* MnCoGa2 (P4/mmm): r2SCAN shear modulus μ 69 GPa, E 172 GPa
* ordered RbLa3Sn0.5Ge0.5Te3 (Fm-3m): r²SCAN+rVV10 shear modulus μ 27.3 GPa, E 68.7 GPa
* Cs2TlFeF6 (Fm-3m): r²SCAN+U shear modulus μ 16 GPa, E 41 GPa
* Bi2PoTe2 (C2/m): r²SCAN+rVV10 shear modulus μ 19 GPa, E 47 GPa